First-principles data

Li4SnVO6 in C2 was studied in r2SCAN+U, where its ΔE<sub>f</sub> equals -2.26 eV atom⁻¹.
MgIn<sub>2</sub>Ga<sub>2</sub> in No. 127 was studied in r2SCAN, where its ρ × λ (worst axis) equals 10.7 ×10⁻¹⁶ Ω m².
Sc<sub>2</sub>WSi<sub>2</sub> in No. 127 was studied in r2SCAN, where its ρ × λ (worst axis) equals 19.8 ×10⁻¹⁶ Ω m².
Rh<sub>4</sub>IrZn<sub>5</sub> in No. 123 was studied in r2SCAN, where its L* (CIELAB colour) equals 73, its a* coordinate in CIELAB color space equals -1, its CIELAB yellow-blue coordinate b* equals -5 and its chroma (C*<sub>ab</sub>) equals 5.